r2SCAN gives Sc$_{2}$Zr$_{3}$Zn$_{2}$ [R3m, #160] a mean interband ε2 from 800 to 2500 nm of 45.

r2SCAN predicts that Ti$_{5}$Ge$_{2}$As$_{2}$ [Cmce, #64] has a mean interband ε2 from 800 to 2500 nm of 38.

r2SCAN+rVV10 gives Y$_{8}$GaP$_{3}$Te$_{4}$ [R$\bar{3}$m, #166] a mean interband ε2 from 800 to 2500 nm of 9.6.

r2SCAN gives PrGa$_{6}$ [P4/nbm, #125] a mean interband ε2 from 800 to 2500 nm of 40.

r2SCAN gives Ga$_{3}$Sn$_{2}$ [R$\bar{3}$m, #166] a mean interband ε2 from 800 to 2500 nm of 55.

r2SCAN gives AgAu$_{6}$Zn$_{2}$ [P$\bar{6}$2m, #189] a mean interband ε2 from 800 to 2500 nm of 49.

r2SCAN gives SrMgPt [P$\bar{6}$2m, #189] a mean interband ε2 from 800 to 2500 nm of 32.

r2SCAN predicts that NbRhIrGa [I$\bar{4}$m2, #119] has a mean interband ε2 from 800 to 2500 nm of 31.

r2SCAN predicts that LaCoZn$_{2}$Ga [P4/mmm, #123] has a mean interband ε2 from 800 to 2500 nm of 16.

r2SCAN gives Ti2Pt8Si [Immm] a mean interband ε2 from 800 to 2500 nm of 36.

r2SCAN gives Sc$_{3}$SbSe$_{2}$ [C2/c, #15] a mean interband ε2 from 800 to 2500 nm of 6.0.

r2SCAN gives YMo$_{2}$Fe$_{2}$ [I4/mmm, #139] a mean interband ε2 from 800 to 2500 nm of 36.

r2SCAN predicts that Sc3Co2Ge3 [Cmcm] has a mean interband ε2 from 800 to 2500 nm of 29.

r2SCAN gives Pt3Ga2S2 [R-3m] a mean interband ε2 from 800 to 2500 nm of 31.

r2SCAN predicts that ScMgRh [I4mm, #107] has a mean interband ε2 from 800 to 2500 nm of 46.

r2SCAN gives ScHfAs$_{2}$ [R$\bar{3}$m, #166] a mean interband ε2 from 800 to 2500 nm of 7.6.

r2SCAN gives Y$_{3}$MgSc$_{3}$Se$_{8}$ [R$\bar{3}$m, #166] a mean interband ε2 from 800 to 2500 nm of 3.4.

r2SCAN gives Sc$_{2}$MgCoC [P4/mmm, #123] a mean interband ε2 from 800 to 2500 nm of 31.

r2SCAN predicts that SmAu3Al7 [R-3c] has a mean interband ε2 from 800 to 2500 nm of 25.

r2SCAN gives RhPd3Pt2 [P4/mmm] a mean interband ε2 from 800 to 2500 nm of 60.

r2SCAN+rVV10 predicts that Ir$_{3}$AuBi$_{8}$ [R$\bar{3}$, #148] has a mean interband ε2 from 800 to 2500 nm of 34.

r2SCAN predicts that Zr$_{4}$PdN$_{2}$ [Cmcm, #63] has a mean interband ε2 from 800 to 2500 nm of 33.

r2SCAN+rVV10 gives BaIr [P6$_{3}$/mmc, #194] a mean interband ε2 from 800 to 2500 nm of 13.

r2SCAN predicts that TiVCo [Amm2, #38] has a mean interband ε2 from 800 to 2500 nm of 59.